Computed values

Ca₅Al₆ [Cmmm, No. 65] by r2SCAN+rVV10 → density 2.12 g/cm³, energy above competing phases 48 meV/atom, cohesive energy 3.32 eV/atom, states at Fermi level 0.43 per eV per atom
CaSmBi₂ [R3̄m, No. 166] by DFT (PBEsol) → density 7.78 g/cm³, states at Fermi level 0.66 per eV per atom
Ba4RuO6 [R-3c] by r2SCAN meta-GGA → energy of formation -2.5 eV per atom
Sc₂SbTe [R3̄m, No. 166] by r2SCAN+rVV10 → energy of formation -1.3 eV per atom
RbCa₂Y₃In₂Te₈ [C2/m, No. 12] by r2SCAN meta-GGA → energy of formation -1.4 eV per atom
KH [P63/mmc] by r2SCAN meta-GGA → strongest infrared line 480 cm⁻¹, strength of the strongest infrared line 1807 km/mol per formula unit, strength per volume of all the infrared lines 61.21 km/mol per Å³, share of the strongest infrared line in the strength of all 66 %, highest vibration at Γ, without the longitudinal shift 834 cm⁻¹
Cs₂MgTiSi₂ [P4̄m2, No. 115] by r2SCAN meta-GGA → density 3.47 g/cm³, energy above competing phases 221 meV/atom, cohesive energy 2.97 eV/atom
VIrSi [F-43m] by HSE06 hybrid DFT → computed least direct gap 1.99 eV